A complex of Mg replacing Al and an Al vacancy defect (MgAl–VAl) in AlN (charge 0, spin 1, about Cs symmetry, nucleus: Al with 4 N at 1.85 to 1.90 Å, 4.65 Å from the atom with the most spin, mean of 2 alike) was studied in HSE06 (remark: the ground state is unsure; may be spin-contaminated; the isotropic part lacks core polarization), where its isotropic hyperfine parameter a for ²⁷Al equals 14.8 MHz and its ²⁷Al anisotropic hyperfine constant b (A∥ = a + 2b) equals -0.78 MHz.